We ran rev-vdW-DF2//r2SCAN+rVV10 on the reaction [C4H9S]* + Mo(PhEt)2 → [C4H9S]Mo(PhEt)* + PhEt (Mo(PhEt)2 = bis(ethylbenzene)molybdenum) at a full inhibitor layer of butanethiol (bound by BuSH → C4H9S* + ½ H2; 5.9 per nm²) on clean Mo(110) (1.54 nm² cell) (remark: not checked against measurements; a structure isn't fully relaxed; from a constrained structure, not a true saddle; its electronic state is in doubt) and found that its E_TS relative to the separated reactants is 8.05 eV.

When the reaction HfCp(NMe2)3 → C11H22HfN3* + H* (by C-H scission; HfCp(NMe2)3 = (cyclopentadienyl)tris(dimethylamido)hafnium) at a full inhibitor layer of 1,3-dimethylimidazol-2-ylidene (bound by IMe → C5H7N2* + ½ H2; 3.8 per nm²), less one molecule per cell, on bare Ru(0001) (1.57 nm² cell) is calculated with rev-vdW-DF2//r2SCAN+rVV10 (remark: not checked against measurements), the E_TS relative to the separated reactants is 0.63 eV, the activation barrier from the adsorbed state is 1.58 eV and the transition-state energy difference between the inhibited and uninhibited surfaces (inhibited − uninhibited, each at its best site) is 2.96 eV.

We ran r2SCAN+rVV10 on the reaction [C5H9O2]* + Hf(NMe2)4 → NMe2* + [C5H9O2]Hf(NMe2)3 (Hf(NMe2)4 = tetrakis(dimethylamido)hafnium) at a full inhibitor layer of pivalic acid (bound by tBuCOOH + NH2* → C5H9O2* + NH3; 3.4 per nm²) on amorphous Si₃N₄ film surface with NH₂ and NH site densities of 4.3 and 4.3 nm⁻², respectively (1.16 nm² cell) (remark: not checked against measurements; from a constrained structure, not a true saddle; its edge-sharing tetrahedra may be unusually reactive; one patch of a glass that a learned potential made; other bonds change too; the slab has a lower form) and found that its E_TS relative to the separated reactants is 5.06 eV and its activation barrier from the adsorbed state is 5.71 eV.

When the reaction [C2H3O2]* + Ru(tmm)(CO)3 → [C2H3O2]Ru(tmm)(CO)2* + CO (Ru(tmm)(CO)3 = tricarbonyl(trimethylenemethane)ruthenium) at a full inhibitor layer of acetic acid (bound by AcOH + OH* → C2H3O2* + H2O; 4.1 per nm²) on a-TiO₂ slab with 4.1 surface OH per nm² (1.46 nm² cell) is calculated with ωB97M-V//r2SCAN+rVV10 (remark: not checked against measurements; an unconfirmed saddle; one patch of a glass that a learned potential made), the E_TS relative to the separated reactants is 0.96 eV and the activation barrier from the adsorbed state is 1.81 eV.

When the reaction HfCl4 → HfCl3* + Cl* at a full inhibitor layer of butanethiol (bound by BuSH + OH* → C4H9S* + H2O; 3.3 per nm²) on a-HfO₂ slab with 6.7 surface OH per nm² (1.19 nm² cell) is calculated with HSE06-D3(BJ)//r2SCAN+rVV10 (remark: not checked against measurements; an unconfirmed saddle; one patch of a glass that a learned potential made), the E_TS relative to the separated reactants is -1.04 eV, the activation barrier from the adsorbed state is 0.64 eV and the transition-state energy difference between the inhibited and uninhibited surfaces (inhibited − uninhibited, each at its best site) is 1.33 eV.

We ran rev-vdW-DF2//r2SCAN+rVV10 on the reaction N-H* + MoO2Cl2 → N-MoOCl2(OH)* on AlN(0001), with NH2 on three in four of the top Al atoms and NH3 on the rest (1.00 nm² cell) (remark: r2SCAN+rVV10 missed its lab check on barriers; a higher saddle may lie on the way; other bonds change too; the polar slab has an unscreened field) and found that its E_TS relative to the separated reactants is -0.25 eV.

We ran optB88-vdW//r2SCAN+rVV10 on the reaction [C4H7O]* + Ru(EtCp)(dmpd) → dmpd* + [C4H7O]Ru(EtCp)* (Ru(EtCp)(dmpd) = (2,4-dimethylpentadienyl)(ethylcyclopentadienyl)ruthenium) at a full inhibitor layer of butanal (bound by butanal → C4H7O* + ½ H2; 5.6 per nm²) on bare TiN(100) (1.78 nm² cell) (remark: not checked against measurements; from a constrained structure, not a true saddle) and found that its E_TS relative to the separated reactants is 5.38 eV and its activation barrier from the adsorbed state is 6.23 eV.

When the reaction O-H* + GaMe3 → O-GaMe2* + CH4 (GaMe3 = trimethylgallium) at a full inhibitor layer of aniline (bound by aniline + OH* → C6H6N* + H2O; 4.5 per nm²) on a-Al₂O₃ slab with 7.2 surface OH per nm² (1.11 nm² cell) is calculated with optB88-vdW//r2SCAN+rVV10 (remark: not checked against measurements; one patch of a glass that a learned potential made; the slab has a lower form), the E_TS relative to the separated reactants is 1.01 eV, the activation barrier from the adsorbed state is 1.52 eV, the transition-state energy difference between the inhibited and uninhibited surfaces (inhibited − uninhibited, each at its best site) is 1.86 eV, the reaction energy from the separated reactants to the adsorbed products is 0.20 eV and the reaction energy including product desorption, relative to the separated reactants is -0.96 eV.